Computed values

| crystal | system | method | remark | result |
|---|---|---|---|---|
| H-transfer step from adsorbed CH3C(O)NC to the Ru(10-15) surface, CH3C(O)NC* → CH2C(O)NC* + H* | - | harmonic transition-state theory on RPBE//rev-vdW-DF2 | - | log10 of the forward rate constant in s⁻¹ (200 °C) 7.4; log10 of the forward rate constant in s⁻¹ (300 °C) 8.2; log10 of the forward rate constant in s⁻¹ (400 °C) 8.9; log10 of the backward rate constant in s⁻¹ (300 °C, per site at unit coverages) 7.1 |
| the reaction Ir(cyclo[C(CHCH3)CHCHCHCH])(chd)* → Ir(chd)* + cyclo[C(CHCH3)CHCHCHCH]* on Ir(111) | chd: 1,3-cyclohexadiene | harmonic transition-state theory on r2SCAN+rVV10//rev-vdW-DF2 | the same calculation in rev-vdW-DF2 missed its lab check on barriers | log10 of the forward rate constant in s⁻¹ (200 °C) 7.5; log10 of the forward rate constant in s⁻¹ (300 °C) 8.7; log10 of the forward rate constant in s⁻¹ (400 °C) 9.5; log10 of the backward rate constant in s⁻¹ (300 °C, per site at unit coverages) 3.0 |
| the reaction CH2CO* → CH2C* + O* on Rh(111) | - | harmonic transition-state theory on optB88-vdW//rev-vdW-DF2 | the same calculation in rev-vdW-DF2 missed its lab check on barriers | log10 of the forward rate constant in s⁻¹ (200 °C) -1.0; log10 of the forward rate constant in s⁻¹ (300 °C) 1.4; log10 of the forward rate constant in s⁻¹ (400 °C) 3.1; log10 of the backward rate constant in s⁻¹ (300 °C, per site at unit coverages) -0.8; log10 of the reaction probability per collision from the gas (300 °C) -1.9 |
| H-transfer step from adsorbed SiH3F to the Mo(110) surface, SiH3F* → SiH2F* + H* | - | harmonic transition-state theory on optB88-vdW//rev-vdW-DF2 | the same calculation in rev-vdW-DF2 missed its lab check on barriers; it probably has a faster way to split | log10 of the forward rate constant in s⁻¹ (200 °C) 12.8; log10 of the forward rate constant in s⁻¹ (300 °C) 12.8; log10 of the forward rate constant in s⁻¹ (400 °C) 12.8; log10 of the backward rate constant in s⁻¹ (300 °C, per site at unit coverages) 8.7; log10 of the reaction probability per collision from the gas (300 °C) 0.0 |